Calculated properties

Experimentally, Si (Fd-3m) has a density of 2329 kg/m³ (293 K).
Task: estimate the PBE result for simple cubic Si.
Answer: lattice constant a 2.530 Å, density 2.881 g/cm³, mean distance to the nearest neighbour 2.530 Å, shortest distance from Si to its first shell of neighbours 2.530 Å and longest distance from Si to its first shell of neighbours 2.530 Å